Task: estimate the r²SCAN+rVV10 result for the reaction MoCl5 → MoCl4* + Cl* at a full inhibitor layer of octylphosphonic acid (bound by OctPO3H2 → PC8H18O3* + ½ H2; 5.0 per nm²) on bare TiN(100) surface (slab cell with a surface area of 1.78 nm²) (remark: an unconfirmed saddle).
Answer: Bader charge of the reacting Ti atom at the transition state 1.92 e, Bader charge of the reacting Mo atom at the transition state 1.73 e and Bader charge of the reacting Cl atom at the transition state -0.70 e